Calculated properties

Experiment gives Nb3In (Pm-3n) a band gap of 0 eV (a metal, no gap).
Q: What does r2SCAN give for A15 Nb3In?
A: The computed band gap is 0.0 eV.